DD-r2SCAN gives interstitial C in α-Al2O3 (space group R-3c) (net spin 1 μB at charge +1 and 0 μB at charge 0, in a metastable form at charge 0) (remark: one charge is never the lowest (negative U)) a configuration coordinate displacement ΔQ for the +1/0 transition of 5.23 amu^½ Å and a maximum displacement of any atom between the q = +1 and q = 0 geometries of 1.00 Å.
HSE06-D3//r2SCAN+rVV10 predicts that Si$_2$Cl$_6$ adsorption on AlN(0001) covered by NH$_2$ on 0.75 and NH$_3$ on 0.25 of the top Al atoms (coverage 1.00 per nm², reacted: split into Si2NH2Cl5 (with NH2 from the surface, unbound) and Cl (on Al), 1 Si-Cl bond opened) (remark: not checked against measurements; the slab has an unscreened polarization field; other products may be lower) has a reactive adsorption energy E$_{ads}$ vs. gas-phase adsorbate (more negative = stronger binding) of -1.62 eV.
r2SCAN+rVV10 gives Ru(EtCp)2 adsorbed on Mo(110), with half a layer of O in threefold hollows (2×1) (coverage 0.89 per nm², intact) a net atoms-in-molecules (Bader) charge on the adsorbate of 0.09 e and a work function change upon adsorption of -0.85 eV.
PBE0-D3(BJ)//ωB97X-D3(BJ) gives the gas-phase dissociative ionization e⁻ + GeH(OMe) → Ge(OMe) + H⁺ + 2 e⁻ (remark: not checked against measurements) a 0 K thermochemical threshold energy of 16.44 eV.
r2SCAN+rVV10 predicts that a free-standing (100) film of 5 cation layers cut from body-centred tetragonal (P42/mnm) ZnO (indexed on a 5.5 × 5.5 × 3.3 Å cell, bare) (remark: not checked against measurements; the k-mesh can miss a band edge) has an ionization energy averaged over both surfaces of 5.82 eV, a mean electron affinity of the two faces of 4.54 eV and a calculated energy gap (counting any surface states) of 1.28 eV.
ωB97M-V with measured sublimation enthalpies and rev-vdW-DF2's formation energy of the solid gives the reaction MoCl5(g) + 13/2 SiHCl3(g) → MoSi2(s) + 9/2 SiCl4(g) + 13/2 HCl(g) (remark: this method missed its lab check) an enthalpy change of the reaction at 298 K of -1.40 eV.
optB88-vdW//rev-vdW-DF2 gives AlH2Cp adsorbed on Al/Rh-terminated RhAl(110) (remark: the same calculation in rev-vdW-DF2 missed its lab check on binding energies; some starts fell apart, so it may be short-lived) a ΔG of adsorption at 200 °C and a pressure of 10 Pa, harmonic adsorbate model of -1.57 eV, a ΔG of adsorption at 300 °C and a pressure of 10 Pa, harmonic adsorbate model of -1.27 eV and a ΔG of adsorption at 400 °C and a pressure of 10 Pa, harmonic adsorbate model of -0.97 eV.
transition-state theory on HSE06-D3(BJ)//r2SCAN+rVV10 predicts that HfCl4 adsorbed on a full inhibitor layer of trimethoxy(propyl)silane (bound by Si(nPr)(OMe)3 + H* → SiC5H13O2* + CH4O; 1.6 per nm²) on OH-terminated amorphous Ta$_2$O$_5$ (4.7 OH nm⁻²) (1.27 nm² periodic slab model) (remark: not checked against measurements; one patch of a glass that a learned potential made; the slab has a lower form; with estimated vibrations) has an E$_a$(molecular desorption, 250 °C) in the Arrhenius rate law of 1.65 eV, a 150 °C rate constant for desorption as the intact molecule, as log10(k/s⁻¹) of -2.5, a 250 °C rate constant for desorption as the intact molecule, as log10(k/s⁻¹) of 1.2 and a 350 °C rate constant for desorption as the intact molecule, as log10(k/s⁻¹) of 3.8.
r2SCAN+rVV10 gives a parallel-stacked SnSe$_2$ (top)/ZrSe$_2$ (bottom) bilayer in the AbC BcA configuration (stacking sequence read from the bottom up, capital letters denote anions, lattice-matched by strain) (remark: not checked against measurements) a valence-band maximum (VBM) at Γ vs. vacuum above the slab of -6.082 eV, a contribution of layer 1 from the bottom to the valence band maximum of 98 %, a contribution of layer 2 from the bottom to the valence band maximum of 2 %, an E$_{CBM}$(M) − E$_{vac}$ (top side) of -5.349 eV, a projected weight of the lowest-energy conduction band state on layer 1 from the bottom of 49 % and a projected weight of the lowest-energy conduction band state on layer 2 from the bottom of 51 %.
RPBE//rev-vdW-DF2 predicts that the step in which adsorbed NH$_3$ and adsorbed Br react to give adsorbed NH$_2$ and adsorbed HBr on Al/Sc-terminated Al$_3$Sc(111) has an activation barrier from reactants adsorbed at infinite separation of 1.67 eV.
PBE0-D3(BJ)//ωB97X-D3(BJ) predicts that gaseous Ge(OH)(dmamp) (name: (1-dimethylamino-2-methyl-2-propoxo)(hydroxo)germanium) (remark: not checked against measurements; the ion is at best metastable) has a VDE of the anion after isomerisation of 0.63 eV.
GGA-PBEsol predicts that the band of the O-H stretch of weakly hydrogen-bonded OH bonded to Si (one mode per cell) at the reacting site after the step O-H* + SiMe3Cl → O-SiMe3* + HCl on amorphous SiO2 with 4.1 OH per nm² (1.5 nm² cell) (remark: such values missed their lab check in r2SCAN+rVV10; one small patch, and a learned potential made the glass; the product may have lower forms) has a harmonic frequency of 3579 cm-1.
r²SCAN gives an O atom (bonded to 2 In and 1 Ga at 1.87 to 2.14 Å) in InGaZnO$_4$ in the amorphous state (pristine structure from quench run 1) (remark: such values missed their lab check; a learned potential made the glass) a ¹⁷O C_Q of 5.92 MHz and an EFG asymmetry parameter η of 0.74.
LDA + Kubo-Greenwood on PBEsol geometries gives Si lattice sites left vacant at random in NbSi$_2$ (space group P6$_2$22) (5.8 defects per 100 lattice sites, i.e. 9% of the Si sublattice, static lattice, directionally averaged) (remark: not checked against measurements) a residual electrical resistivity of 174 μΩ cm and a residual electrical resistivity normalized by defect concentration of 30 μΩ cm per % of sites.
r²SCAN gives a Ga atom (bonded to 4 O; 3.56 Å from the defect) at an O vacancy (charge 0; the missing O was bonded to 1 In and 2 Ga; nearest metals In at 1.4 Å, Ga at 2.0 Å, Ga at 2.5 Å, Zn at 3.5 Å and Ga at 3.5 Å) in amorphous indium gallium zinc oxide with an atomic ratio of In:Ga:Zn = 2:3:1 (remark: such values missed their lab check; a learned potential made the glass) a ⁷¹Ga QCC (C_Q) of 7.4 MHz and an EFG asymmetry parameter η of 0.65.
PBE0-D3(BJ)//ωB97X-D3(BJ) predicts that gas-phase negative ion formation via e⁻ + B(GeH$_3$)Cl$_2$ → B(GeH$_3$)Cl + Cl⁻ (remark: not checked against measurements) has a 0 K thermochemical threshold energy of 1.51 eV.